Computed values

Within DFT-PBEsol, In6HgTe4 in P-1 (remark: without LO-TO splitting) is found to have a maximum zone-center phonon frequency (no LO-TO splitting) of 130 cm^-1.